compound  space group  system  theory  remark  result
hafnium titanate (HfTiO4)  P2_12_12  +3% shear strain between [100] and [010]  DFT (PBEsol)  -  average nearest-neighbor distance ⟨dNN⟩ 1.952 angstrom; distance from oxygen to the closest atom in its first coordination shell 1.883 angstrom; distance from oxygen to the furthest atom in its first coordination sphere 2.177 angstrom
KLaZrTiO6  I-4  +3% biaxial strain in the (001) plane, other dimensions held  DFT (r2SCAN)  -  average nearest-neighbor distance ⟨dNN⟩ 2.143 angstrom; distance from oxygen to the closest atom in its first coordination shell 1.976 angstrom; distance from oxygen to the furthest atom in its first coordination sphere 2.142 angstrom
cinnabar-type CdTe  P3121  +1.5% biaxial strain in the (0001) plane, other dimensions held  DFT (PBE)  -  average nearest-neighbor distance ⟨dNN⟩ 2.910 angstrom; distance from tellurium to the closest atom in its first coordination shell 2.910 angstrom; distance from tellurium to the furthest atom in its first coordination sphere 2.917 angstrom
Fe3Co2Pt  P-3m1  on the lattice of Fe3Co2Ni  DFT (PBE)  -  average nearest-neighbor distance ⟨dNN⟩ 2.402 angstrom; average nearest-neighbor distance at the 8-coordinate Pt site 2.523 angstrom
alpha-cuprous tetrachloroaluminate  -  +4.5% shear strain between [001] and [110]  DFT (PBEsol)  -  average nearest-neighbor distance ⟨dNN⟩ 2.180 angstrom; distance from chlorine to the closest atom in its first coordination shell 2.155 angstrom; distance from chlorine to the furthest atom in its first coordination sphere 2.299 angstrom
NaLiNb2O6  R3  +1% biaxial strain in the (10-10) plane, other dimensions held  DFT (PBE)  -  average nearest-neighbor distance ⟨dNN⟩ 1.958 angstrom; distance from lithium to the closest atom in its first coordination shell 2.158 angstrom; distance from lithium to the furthest atom in its first coordination sphere 2.380 angstrom
W3Mo4  Fmmm  +1.6% biaxial strain in the (001) plane, other dimensions held  DFT (PBE)  -  average nearest-neighbor distance ⟨dNN⟩ 2.758 angstrom; distance from tungsten to the closest atom in its first coordination shell 2.762 angstrom; distance from tungsten to the furthest atom in its first coordination sphere 2.793 angstrom
NaLi3Ta2Nb2O12  Cm  +3% biaxial strain in the (001) plane, other dimensions held  DFT (PBE)  -  average nearest-neighbor distance ⟨dNN⟩ 1.937 angstrom; distance from oxygen to the closest atom in its first coordination shell 1.788 angstrom; distance from oxygen to the furthest atom in its first coordination sphere 2.485 angstrom
NbWS2Te2  -  two-dimensional (2D) nanosheet, +0.5% biaxial strain in its plane  DFT (r2SCAN)  -  average nearest-neighbor distance ⟨dNN⟩ 2.532 angstrom; out-of-plane distance between the outermost atoms 3.341 angstrom; distance from niobium to the closest atom in its first coordination shell 2.444 angstrom; distance from niobium to the furthest atom in its first coordination sphere 2.806 angstrom
Pt4B3  C2/c  on the lattice of Co4B3  DFT (PBEsol)  -  average nearest-neighbor distance ⟨dNN⟩ 1.921 angstrom; first-shell ⟨d⟩ at the Pt site 2.068 angstrom
SO6I2  C2/c  +0.75% shear strain between [010] and [100]  PBE+D3(BJ)  -  average nearest-neighbor distance ⟨dNN⟩ 1.720 angstrom; distance from iodine to the closest atom in its first coordination shell 1.996 angstrom; distance from iodine to the furthest atom in its first coordination sphere 2.017 angstrom
W2MoReTe8  Pm  +1.6% uniaxial strain along [100], other dimensions held  PBE+D3(BJ)  -  average nearest-neighbor distance ⟨dNN⟩ 2.722 angstrom; distance from tungsten to the closest atom in its first coordination shell 2.709 angstrom; distance from tungsten to the furthest atom in its first coordination sphere 2.872 angstrom
Ga4SSe2Te3  -  two-dimensional (2D) nanosheet  DFT (PBE)  -  average nearest-neighbor distance ⟨dNN⟩ 2.497 angstrom; out-of-plane distance between the outermost atoms 6.613 angstrom; lattice parameter along the a axis 3.977 angstrom; unit cell dimension b 7.021 angstrom; average nearest-neighbor distance at the 6-coordinate Ga site 2.886 angstrom
ScBN2  R3  on the lattice of AlBN2  PBE+D3(BJ)  -  average nearest-neighbor distance ⟨dNN⟩ 1.588 angstrom; average nearest-neighbor distance at the 3-coordinate Sc site 2.013 angstrom
InGaAlN3  Cm  +3% uniaxial strain along [100], other dimensions held  DFT (PBE)  -  average nearest-neighbor distance ⟨dNN⟩ 1.988 angstrom; distance from gallium to the closest atom in its first coordination shell 1.979 angstrom; distance from gallium to the furthest atom in its first coordination sphere 2.059 angstrom
VSn3S8  -  sheet, +3% biaxial strain in its plane  DFT (PBEsol)  -  average nearest-neighbor distance ⟨dNN⟩ 2.476 angstrom; out-of-plane distance between the outermost atoms 2.906 angstrom; distance from tin to the closest atom in its first coordination shell 2.581 angstrom; distance from tin to the furthest atom in its first coordination sphere 2.602 angstrom
Na4Cd2CS2  P4/mmm  on the lattice of Na4Mg2CS2  DFT (PBE)  -  average nearest-neighbor distance ⟨dNN⟩ 2.613 angstrom; average nearest-neighbor distance at the 2-coordinate Cd site 2.332 angstrom
Zr2HfCN2  P3m1  on the lattice of Ti2HfCN2  DFT (PBEsol)  -  average nearest-neighbor distance ⟨dNN⟩ 2.166 angstrom; average nearest-neighbor distance at the 6-coordinate Zr site 2.178 angstrom
lanthanum dialuminide (LaAl2)  Fd-3m  on the lattice of CaAl2  DFT (PBEsol)  -  average nearest-neighbor distance ⟨dNN⟩ 2.972 angstrom; average nearest-neighbor distance at the 16-coordinate La site 3.332 angstrom
strontium manganese trioxide (SrMnO3)  C222_1  +3% biaxial strain in the (001) plane, other dimensions held  DFT (PBEsol)  not the ground state  average nearest-neighbor distance ⟨dNN⟩ 2.007 angstrom; distance from oxygen to the closest atom in its first coordination shell 1.854 angstrom; distance from oxygen to the furthest atom in its first coordination sphere 1.979 angstrom
carbon (C)  -  two-dimensional (2D) nanosheet, -1% uniaxial strain in its plane, at right angles to a shortest lattice vector  DFT (PBE)  doubtful: the k-mesh, or the interpolation on it, may be too coarse  average nearest-neighbor distance ⟨dNN⟩ 1.409 angstrom; distance from carbon to the closest atom in its first coordination shell 1.409 angstrom; distance from carbon to the furthest atom in its first coordination sphere 1.423 angstrom; transverse in-plane strain ε_trans 0.289 %
VNBr  Cmmm  on the lattice of NbNBr  DFT (PBE)  -  average nearest-neighbor distance ⟨dNN⟩ 2.205 angstrom; first-shell ⟨d⟩ at the V site 2.069 angstrom
Li2AgCl3  Immm  +2.4% biaxial strain in the (100) plane, other dimensions held  DFT (PBEsol)  -  average nearest-neighbor distance ⟨dNN⟩ 2.584 angstrom; distance from lithium to the closest atom in its first coordination shell 2.542 angstrom; distance from lithium to the furthest atom in its first coordination sphere 2.685 angstrom
MgSnH3  Cmcm  on the lattice of MgTiH3  DFT (PBEsol)  -  average nearest-neighbor distance ⟨dNN⟩ 1.795 angstrom; average nearest-neighbor distance at the 7-coordinate Sn site 2.115 angstrom
Sn5Ge11  Pm  +1.6% biaxial strain in the (001) plane, other dimensions held  DFT (r2SCAN)  -  average nearest-neighbor distance ⟨dNN⟩ 2.541 angstrom; distance from germanium to the closest atom in its first coordination shell 2.461 angstrom; distance from germanium to the furthest atom in its first coordination sphere 2.682 angstrom
rock-salt ScN  Fm-3m  +2.4% biaxial strain in the (001) plane, other dimensions held  DFT (PBEsol)  -  average nearest-neighbor distance ⟨dNN⟩ 2.236 angstrom; distance from scandium to the closest atom in its first coordination shell 2.236 angstrom; distance from scandium to the furthest atom in its first coordination sphere 2.290 angstrom
SnSi7  Pmm2  on the lattice of GeSi7  DFT (PBEsol)  -  average nearest-neighbor distance ⟨dNN⟩ 2.333 angstrom; average nearest-neighbor distance at the 4-coordinate Sn site 2.506 angstrom
HfSSe  P3m1  +3% biaxial strain in the (0001) plane, other dimensions held  PBE+D3(BJ)  -  average nearest-neighbor distance ⟨dNN⟩ 2.608 angstrom; distance from hafnium to the closest atom in its first coordination shell 2.564 angstrom; distance from hafnium to the furthest atom in its first coordination sphere 2.697 angstrom
manganese selenophosphate (MnPSe3)  R-3  +3% shear strain between [11-20] and [1-100]  rev-vdW-DF2  -  average nearest-neighbor distance ⟨dNN⟩ 2.313 angstrom; distance from phosphorus to the closest atom in its first coordination shell 2.219 angstrom; distance from phosphorus to the furthest atom in its first coordination sphere 2.237 angstrom
Mn3Ge  P6_3/mmc  +3.6% biaxial strain in the (10-10) plane, other dimensions held  DFT (PBE)  -  average nearest-neighbor distance ⟨dNN⟩ 2.503 angstrom; distance from germanium to the closest atom in its first coordination shell 2.566 angstrom; distance from germanium to the furthest atom in its first coordination sphere 2.766 angstrom
Zn6MoWN8  Pm  +1.5% biaxial strain in the (010) plane, other dimensions held  DFT (r2SCAN)  -  average nearest-neighbor distance ⟨dNN⟩ 1.942 angstrom; distance from tungsten to the closest atom in its first coordination shell 1.873 angstrom; distance from tungsten to the furthest atom in its first coordination sphere 1.891 angstrom
VNI  -  two-dimensional (2D) nanosheet, on the lattice of TaNI  DFT (LDA)  -  average nearest-neighbor distance ⟨dNN⟩ 2.385 angstrom; out-of-plane distance between the outermost atoms 9.647 angstrom; average nearest-neighbor distance at the 3-coordinate V site 1.918 angstrom